Crystal; Symmetry; Method; Distance to the next valence band [eV]
CdS; R3m; r2SCAN+rVV10; 0.00
trigonal CdBa₃Sb₂O₉; No. 164; r²SCAN; 0.00
tetragonal ZrS; No. 109; r²SCAN; 1.51
monoclinic C₇H₁₃BF₃N; No. 11; r2SCAN+rVV10; 0.00
tetragonal TaAgO₃; -; r²SCAN; 0.00
orthorhombic Na₅SbS₄Br₂; No. 38; r2SCAN+rVV10; 0.14
monoclinic W₂SnO₈; No. 13; r²SCAN; 0.00
monoclinic PaK₅Se₅; No. 12; r2SCAN+rVV10; 0.00
triclinic Ga₂ZnSe₃S; No. 1; r²SCAN; 0.01
Mg3P2; Ia-3; r²SCAN; 0.00
monoclinic RbLi₂Ga₂B₃O₉; No. 13; r²SCAN; 0.00
Ag9GaS6; P1; r²SCAN; 0.02
monoclinic BiAsTe₃; No. 11; r2SCAN+rVV10; 0.16
triclinic C₂₀H₂₈N₂O₁₀; No. 2; r2SCAN+rVV10; 0.01
orthorhombic Rb₃P₁₁; No. 60; r2SCAN+rVV10; 0.00
monoclinic C₁₂H₁₄N₂O₄S; No. 7; r2SCAN+rVV10; 0.00